Calculations on HfSiN2O (space group Cm) with r²SCAN (remark: doubtful: it includes the strain energy of another functional's geometry) yield an E$_{f}$ of -2.0 eV/atom. With GGA-PBEsol, we obtain for Ti$_{2}$N$_{2}$O (space group No. 36) an E$_{f}$ of -1.8 eV/atom. Calculations on FeSi-type ruthenium monosilicide with GGA-PBEsol yield an E$_{f}$ of -0.7 eV/atom. As measured, RuSi (phase not stated) has a formation enthalpy of -84.5 kJ/mol (298 K). Calculations on TaYBr$_{5}$Cl$_{3}$ (space group No. 1) with PBE+D3(BJ) yield an E$_{f}$ of -1.6 eV/atom.